Computed values

DFT (r2SCAN) gives tetragonal Sr₂Pt₄Ga₃Al in P-4m2 (+1% [001] uniaxial strain) a mean strain normal to the load axis of -0.415 %. DFT (r2SCAN) gives Cd5Zn2S6Se in R3m (-2% uniaxial strain along [0001]) a mean strain normal to the load axis of 0.633 %. DFT (r2SCAN) predicts that InGa3Sb2As2 in P3m1 (+3.6% uniaxial strain along [1-100]) has a mean strain normal to the load axis of -0.841 %. DFT (PBEsol) predicts that tetragonal In₅AlP₂As₄ in P4mm (-1% [110] uniaxial strain) has a mean strain normal to the load axis of 0.245 %. hybrid DFT (HSE06) predicts that tetragonal MgCd₂Hg₂Te₅ in I-4m2 (-2% [001] uniaxial strain) has a mean strain normal to the load axis of 0.791 %. DFT (PBEsol) gives D019 Fe₃Ge (+2.4% [0001] uniaxial strain) a mean strain normal to the load axis of -0.537 %. r2SCAN+D3(BJ) gives TaS2 in R-3m (+1% uniaxial strain along [0001]) a mean strain normal to the load axis of -0.039 %. DFT (r2SCAN) predicts that hexagonal MnFe₆Ge₆ in P6/mmm (-1% [11-20] uniaxial strain) has a mean strain normal to the load axis of 0.225 %. hybrid DFT (HSE06) predicts that rhombohedral Ba₂TlNbO₆ in R-3 (-0.8% [0001] uniaxial strain) has a mean strain normal to the load axis of 0.225 %. DFT (PBEsol) predicts that UCo6Ge6 in P6/mmm (+1.6% uniaxial strain along [11-20]) has a mean strain normal to the load axis of -0.362 %. hybrid DFT (HSE06) gives rhombohedral CdAl₄Sb₄Se in R3m (-1.2% [11-20] uniaxial strain) a mean strain normal to the load axis of 0.299 %. HSE06+D3 gives Sb2Se2Te in R-3m (+1% uniaxial strain along [0001]) a mean strain normal to the load axis of -0.120 %. DFT (r2SCAN) predicts that hexagonal YSi₂ (yttrium disilicide) in P6/mmm (+1% [0001] uniaxial strain) has a mean strain normal to the load axis of -0.185 %. DFT (PBEsol) predicts that tetragonal LaCr₂Si₂ in I4/mmm (-0.8% [110] uniaxial strain) has a mean strain normal to the load axis of 0.173 %. DFT (r2SCAN) gives Ag7Ga2 in P-3m1 (-1% uniaxial strain along [0001]) a mean strain normal to the load axis of 0.290 %. hybrid DFT (HSE06) predicts that tetragonal Cd₄SSe₂Te in P-4m2 (+1% [001] uniaxial strain) has a mean strain normal to the load axis of -0.404 %. DFT (r2SCAN) predicts that IrIn2 in Fddd (-1.5% uniaxial strain along [100]) has a mean strain normal to the load axis of 0.515 %. hybrid DFT (HSE06) predicts that tetragonal SrPbMo₂O₈ in I-4 (+1.6% [001] uniaxial strain) has a mean strain normal to the load axis of -0.423 %. DFT (r2SCAN) predicts that ScTa6Nb2 in P-3m1 (+1% uniaxial strain along [11-20]) has a mean strain normal to the load axis of -0.383 %. HSE06+D3 gives Zr2TiS3Se3 in R3 (-0.5% uniaxial strain along [11-20]) a mean strain normal to the load axis of 0.105 %. hybrid DFT (HSE06) predicts that B4 magnesium selenide (-0.75% [11-20] uniaxial strain) has a mean strain normal to the load axis of 0.256 %. DFT (r2SCAN) predicts that TaSiGe in P3112 (-0.8% uniaxial strain along [0001]) has a mean strain normal to the load axis of 0.152 %. DFT (r2SCAN) gives hexagonal Hf₄ScGaN₂ in P-6m2 (-1% [1-100] uniaxial strain) a mean strain normal to the load axis of 0.240 %.